hydroxylated m-HfO<sub>2</sub>(-111) termination (per nm²: 2.3 terminal OH, 2.3 μ-OH, 2.3 H<sub>2</sub>O), surface O atom (bonded to 2 H and Hf; donating an H bond to O; level with the surface's top heavy atom; one of 3 alike) by r²SCAN+rVV10 -> smallest bond length d(O–H) 0.97 Å, longest O–H bond length 1.01 Å, internuclear distance of the oxygen-hafnium bond 2.29 Å, H···O distance as donor D in D–H···O 1.64 Å